At the PBEsol ΔSCF on r2SCAN+rVV10 geometries level, an O atom (bonded to P, and to Si of the surface) of intact adsorbed BuPO3H2 on SiO2 (amorphous, 4.1 surface F per nm²) (coverage 0.69 per nm²) (remark: not checked against measurements; one small patch, and a learned potential made the glass; the surface is metastable, as it has a lower form) shows a core-level O 1s binding-energy shift (relative to O bonded to P in gaseous BuPO3H2) of 2.48 eV.
According to r2SCAN ΔSCF on HSE06 geometries, an added O atom (bonded to 1 H at 0.96 Å and 1 Si at 1.69 Å with an angle of 110°; 0.9 Å into the Si from the interface) at a regular Si-Si bond with added H and OH (charge 0; 1.0 Å into the Si from the interface) in a stack of SiO2/Si(001) structure after nitridation (remark: atoms' shifts narrowly missed their lab check; one small model of the interface; includes this model's interface dipole) has an O 1s BE shift (reference: mean peak position inside the amorphous SiO2, defect absent) of -0.39 eV.
According to r2SCAN ΔSCF on r2SCAN+rVV10 geometries, an O atom (bonded to Mo) of intact adsorbed MoOCl4 on clean monoclinic HfO2(-111) slab (coverage 0.76 per nm²) (remark: not checked against measurements; less sure, as electrons probably drifted into a level that the hole pulls down) has an O 1s core-electron binding energy shift (ΔCEBE) relative to O bound to Mo in an isolated MoOCl4 molecule of -2.33 eV and a final-state contribution to the O 1s core-level shift relative to O bonded to Mo in gas-phase MoOCl4 of -1.33 eV.
At the LAK ΔSCF on r2SCAN geometries level, an O atom (neighbours Zn at 1.94 Å (which has 4 O), Ga at 1.99 Å (4 O), In at 2.10 Å (4 O), Zn at 2.11 Å (5 O); 2.41 Å from the defect) at an O vacancy (charge +2; the missing O was bonded to 1 In, 1 Ga and 1 Zn; nearest metals Zn at 2.5 Å, In at 2.8 Å, Ga at 2.9 Å, Ga at 3.2 Å and Zn at 3.3 Å) in amorphous In-Ga-Zn-O (In:Ga:Zn = 1:2:1) (remark: not checked against measurements; a learned potential made the glass; without the cell's charged background, about 0.2 eV higher per unit of positive charge) shows an O 1s core-level binding energy shift relative to the O average in the defect-free film of 0.50 eV.
According to PBEsol ΔSCF on r2SCAN geometries, a Si atom occupying a La lattice site next to an Al atom occupying a La lattice site in hexagonal lanthanum sesquioxide [P-3m1] (charge -1, atom: O with 1 Si at 1.72 Å and 3 La at 2.54 to 2.80 Å, 1.7 Å from the defect) (remark: such values missed their lab check) has an O 1s BE shift referenced to the same crystallographic site in the pristine host of 0.53 eV and an O 1s core-level binding energy shift relative to the average over O sites in the perfect crystal of 0.66 eV.
At the r2SCAN ΔSCF level, an O atom (neighbours Ga at 1.94 Å (which has 5 O), In at 2.12 Å (6 O), Ga at 2.14 Å (5 O), In at 2.25 Å (5 O); 3.74 Å from the defect) at an O vacancy holding one H (charge +1; as H on metal; the missing O was bonded to 1 In and 2 Ga; nearest metals Ga at 1.8 Å, In at 2.2 Å, Ga at 2.5 Å, Ga at 3.4 Å and Ga at 3.8 Å) in amorphous In-Ga-Zn-O (In:Ga:Zn = 2:3:1) (remark: not checked against measurements; a learned potential made the glass; without the cell's charged background, about 0.2 eV higher per unit of positive charge) shows an O 1s core-level binding energy shift relative to the O average in the defect-free film of -0.27 eV.